| Crystal | Case | Theory | Remark | Result |
|---|---|---|---|---|
| beta-trisilicon tetranitride | C dopant on a Si site (CSi), charge +1, spin 1/2, about Cs symmetry, nucleus: Si with 4 N at 1.73 Å, 1.73 Å from the atom with the most spin | HSE06 | the isotropic part lacks core polarization | principal ²⁹Si hyperfine value (smallest in size) 31.1 MHz; principal ²⁹Si hyperfine value (middle in size) 31.8 MHz; principal ²⁹Si hyperfine value (largest in size) 33.0 MHz |
| gas-phase dissociative ionization e⁻ + SnCl(NMe2)2 → Sn(NMe2)2⁺ + Cl + 2 e⁻ | - | ωB97M-V//ωB97X-D3(BJ) | not checked against measurements | thermochemical threshold energy at 0 K 9.38 eV |